{"formula": "SrCd4Ge2", "sg": "Cmmm", "case": "(041) surface", "xc": "DFT (r2SCAN)", "remark": "on (041), next to Ge", "r2SCAN final-state (FS) energy of H2 split into neighbouring adsorbates [eV]": 0.44}
{"formula": "LaMg3Ag2", "sg": "P6/mmm", "case": "(10-10) surface", "xc": "DFT (r2SCAN)", "remark": "on the LaMg side of (10−10), next to La and Mg", "r2SCAN final-state (FS) energy of H2 split into neighbouring adsorbates [eV]": -1.71}
{"formula": "Y2Ru3Ge5", "sg": "Ibam", "case": "(101) surface", "xc": "DFT (r2SCAN)", "remark": "on (101), next to Ru and Y", "r2SCAN final-state (FS) energy of H2 split into neighbouring adsorbates [eV]": -1.15}
{"formula": "hafnium(IV) telluride(1 0 0)", "sg": "#227", "xc": "DFT (r2SCAN)", "remark": "on (100), nearest to Hf and Te", "r2SCAN final-state (FS) energy of H2 split into neighbouring adsorbates [eV]": 0.48}
{"formula": "ScZr3Co2", "sg": "Cmme", "case": "(001) surface", "xc": "DFT (r2SCAN)", "remark": "on the Zr side of (001), nearest to Zr", "r2SCAN final-state (FS) energy of H2 split into neighbouring adsorbates [eV]": -1.87}
{"formula": "Mn6FeSnN2(1 0 0)", "sg": "#123", "xc": "DFT (r2SCAN)", "remark": "on the Mn2FeSn side of (100), next to Fe and Mn", "r2SCAN final-state (FS) energy of H2 split into neighbouring adsorbates [eV]": -0.86}
{"formula": "Ba7In3O2(0 1 0)", "sg": "#65", "xc": "DFT (r2SCAN)", "remark": "on the BaIn side of (010), next to In", "r2SCAN final-state (FS) energy of H2 split into neighbouring adsorbates [eV]": -0.18}
{"formula": "chalcopyrite ZnSiP2", "sg": "I-42d", "case": "(110) surface", "xc": "DFT (r2SCAN)", "remark": "on (110), next to P and Si", "r2SCAN final-state (FS) energy of H2 split into neighbouring adsorbates [eV]": -1.33}
{"formula": "Rb2MnO4", "sg": "Pnma", "case": "(001) surface", "xc": "DFT (r2SCAN)", "remark": "on (001), next to O", "r2SCAN final-state (FS) energy of H2 split into neighbouring adsorbates [eV]": -0.98}
{"formula": "ilmenite cadmium metatitanate(01-12)", "xc": "DFT (r2SCAN)", "remark": "on (01−12), next to Cd and O", "r2SCAN final-state (FS) energy of H2 split into neighbouring adsorbates [eV]": -0.47}
{"formula": "NbMnGe", "sg": "P-62m", "case": "(11-21) surface", "xc": "DFT (r2SCAN)", "remark": "on the MnGe side of (11−21), nearest to Mn", "r2SCAN final-state (FS) energy of H2 split into neighbouring adsorbates [eV]": -1.59}
{"formula": "CeIr3(0001)", "sg": "#166", "xc": "DFT (r2SCAN)", "remark": "on (0001), next to Ir", "r2SCAN final-state (FS) energy of H2 split into neighbouring adsorbates [eV]": -2.10}